Al3Ga2InN6 (P3m1), ε_biax = -1.6% in the (10-10) plane / r²SCAN / frequency of the lowest Γ-point optical mode (negative values denote imaginary frequencies): 68.31 cm^-1 / average ε∞: 4.996 / n∞ (orientational average): 2.235
wurtzite BP (P6_3mc) / GGA-PBE / frequency of the lowest Γ-point optical mode (negative values denote imaginary frequencies): 215.4 cm^-1 / average ε∞: 9.132 [experimental value: BP (zinc-blende, F-43m): electronic permittivity = 8.2]
Pt2Si (I4/mmm), uniaxial strain ε = +1.2% along [100] / CHGNet 0.3.0 (machine-learned potential) / frequency of the lowest Γ-point optical mode (negative values denote imaginary frequencies): 80.85 cm^-1
Sr2BN2Br (R-3m), ε_biax = -3% in the (0001) plane / GGA-PBEsol / frequency of the lowest Γ-point optical mode (negative values denote imaginary frequencies): 54.32 cm^-1 / average ε∞: 3.773 / n∞ (orientational average): 1.942 / signed birefringence (nε − nω): 0.104
SnSi3 (P3m1), in the unit cell of GeSi3 / GGA-PBE / frequency of the lowest Γ-point optical mode (negative values denote imaginary frequencies): 32.71 cm^-1
TiZrO4 (C2/m), ε_biax = +0.75% in the (010) plane / r²SCAN / frequency of the lowest Γ-point optical mode (negative values denote imaginary frequencies): 113.2 cm^-1
BiAg2AsS4 (C2/m) / PET-OMat-S+D3(BJ) (machine-learned potential) / frequency of the lowest Γ-point optical mode (negative values denote imaginary frequencies): -146.9 cm^-1
Hf2SrPbO6 (P4/mmm) / GGA-PBEsol / frequency of the lowest Γ-point optical mode (negative values denote imaginary frequencies): -90.68 cm^-1
NaLiTa2O6 (P4/mmm) / GGA-PBEsol / frequency of the lowest Γ-point optical mode (negative values denote imaginary frequencies): -202.9 cm^-1 / average ε∞: 5.281
WTiCP (R3m) / PET-MAD-S 1.6 (machine-learned potential) / frequency of the lowest Γ-point optical mode (negative values denote imaginary frequencies): 192.7 cm^-1
SiO2 (P6_322), ε_biax = +2.4% in the (0001) plane / Tersoff (force field) / frequency of the lowest Γ-point optical mode (negative values denote imaginary frequencies): -190.1 cm^-1
AlTlLi2 (Fm-3m) / vdW-DF2 / frequency of the lowest Γ-point optical mode (negative values denote imaginary frequencies): 106.1 cm^-1
CdMg4S5 (R3m) / GGA-PBEsol / frequency of the lowest Γ-point optical mode (negative values denote imaginary frequencies): 38.38 cm^-1
cubic SrSnO3 (Pm-3m), -2% uniaxial strain along [001] / GGA-PBE / frequency of the lowest Γ-point optical mode (negative values denote imaginary frequencies): 51.33 cm^-1 / average ε∞: 4.347 / n∞ (orientational average): 2.085
AlGaIn5N7 (R3m) / MACE-MPA-0 (machine-learned potential) / frequency of the lowest Γ-point optical mode (negative values denote imaginary frequencies): 41.75 cm^-1
PtPd5 (Pmmm) / PET-OMat-S (machine-learned potential) / frequency of the lowest Γ-point optical mode (negative values denote imaginary frequencies): 52.56 cm^-1